{"compound": "dissociation of H from adsorbed SiH2OC(CH3)(CHC(CH3)(O)), leaving SiHOC(CH3)(CHC(CH3)(O))* with H* also adsorbed, at Mo(111)", "method": "RPBE//rev-vdW-DF2", "forward activation barrier from the adsorbed reactant [eV]": 0.23}
{"compound": "reaction cyclo[C(CHCH3)CHCHCHCHCH]* → cyclo[C(CHCH2)CHCHCHCHCH]* + H* on Ru(0001) precovered with 2.0 CN per nm²", "system": "surface cell area 1.02 nm²", "method": "r2SCAN+rVV10//rev-vdW-DF2", "remark": "the same calculation in rev-vdW-DF2 missed its lab check on clean surfaces' barriers", "forward activation barrier from the adsorbed reactant [eV]": 0.74, "Ea,rev (from separately adsorbed products) [eV]": 1.16, "change in apparent activation energy relative to the clean surface, both measured from the gas phase [eV]": -0.08}